We ran TPSS on Pt₂FePd₅ (No. 139) (remark: doubtful: it includes the strain energy of another functional's geometry) and found that its mixing energy relative to PtPd₃ and PtFe₃ in the Pm3̄m structure is -46.04 meV/atom.